Calculated properties

MgO4Zn3, (100) film, roughly 11 Å in thickness, outermost Zn sites occupied by Cu
functional: DFT (r2SCAN)
magnetic moment per atom: 0.1 μB/atom

AlAs7Ga5In (space group Cm), S dopant on an As site (site 7 of 7), 1/21 substitution
functional: r2SCAN+D4
remark: doubtful
substitutional energy: 0.5 eV

As3La2Pd4Te (space group P-4m2), neutral As antisite on the Pd site (site 3 of 3), vs. pure elements, 30 atoms/cell
functional: DFT (r2SCAN)
ΔE_f: 1.5 eV

BiInS3(001) (space group Pnma), film 13.0 angstroms in thickness
functional: hybrid DFT (HSE06)
E_vac − E_CBM: 3.9 eV

IrPtZnZr(100) (space group I-4m2), film 4.1 angstroms in thickness
functional: DFT (r2SCAN)
work function φ: 4.1 eV

Cd2Hg3Te7Zn2 (space group Cm), neutral Zn-site vacancy (site 1 of 2), simulation box of 42 atoms
functional: DFT (r2SCAN)
remark: doubtful
calculated max. energy gap near E_F: 0.230 eV

Al4As4In3Sb3 (space group Cm), neutral In antisite on the Sb site (site 1 of 3), simulation box of 42 atoms
functional: r2SCAN0
remark: doubtful: the moment doesn't fit the electron count, so bands are partly filled on this k-mesh
calculated HOMO-LUMO energy gap ΔE_HL: 0.000 eV
total spin magnetic moment of the cell: 1 μB
largest local magnetic moment (spin contribution): 0.141 μB

As2Ca2Pt(110) (space group C2/m), film 7.9 angstroms in thickness
functional: DFT (r2SCAN)
mean density of states in a window of roughly ±0.2 eV centred on E_F: 0.481 states/eV per atom